| formula | symmetry | theory | result |
|---|---|---|---|
| Al₆ZnCu₁₀ | P-31m | r²SCAN | resistivity times mean free path along worst axis 16.4 ×10⁻¹⁶ Ω m² |
| In₅Zn₂Sc₄ | P2/m | r²SCAN | resistivity times mean free path along worst axis 23.2 ×10⁻¹⁶ Ω m²; spin polarisation of current -10 % |
| Y2MnAuC | P4/mmm | r²SCAN | resistivity times mean free path along worst axis 25.3 ×10⁻¹⁶ Ω m² |
| In₁₂Ir₆Ba | R-3m | r²SCAN | resistivity times mean free path along worst axis 28.9 ×10⁻¹⁶ Ω m² |
| Al₃CuRh₄ | Pmmm | r²SCAN | resistivity times mean free path along worst axis 16.9 ×10⁻¹⁶ Ω m² |
| Zn₆MgSc | Amm2 | r²SCAN | resistivity times mean free path along worst axis 13.9 ×10⁻¹⁶ Ω m² |
| CaMnNiP2 | I-4m2 | r²SCAN | resistivity times mean free path along worst axis 24.7 ×10⁻¹⁶ Ω m²; spin polarisation of current 73 % |
| CuFe₂Sc₅ | I4/mcm | r²SCAN | resistivity times mean free path along worst axis 38.1 ×10⁻¹⁶ Ω m²; spin polarisation of current 20 % |
| TaNbAu | P21/m | r²SCAN | resistivity times mean free path along worst axis 22.9 ×10⁻¹⁶ Ω m² |
| CuPtRh | P3m1 | r²SCAN | resistivity times mean free path along worst axis 19.8 ×10⁻¹⁶ Ω m²; spin polarisation of current -6 % |
| AlFeRu₂ | P4/mmm | r²SCAN | resistivity times mean free path along worst axis 21.0 ×10⁻¹⁶ Ω m² |
| Sc4RhBi | P21/m | r²SCAN | resistivity times mean free path along worst axis 44.6 ×10⁻¹⁶ Ω m²; spin polarisation of current 20 % |
| AlMg₄Sc₃ | Immm | r²SCAN | resistivity times mean free path along worst axis 23.4 ×10⁻¹⁶ Ω m² |
| SnAgCs₂Cl₆ | I4/mmm | r²SCAN+rVV10 | resistivity times mean free path along worst axis 62.0 ×10⁻¹⁶ Ω m² |
| PdNi₃Ti₂HfAs₄ | Pm | r²SCAN | resistivity times mean free path along worst axis 181 ×10⁻¹⁶ Ω m² |
| SnZr₅Sb₃ | P6₃/mcm | r²SCAN | resistivity times mean free path along worst axis 23.3 ×10⁻¹⁶ Ω m² |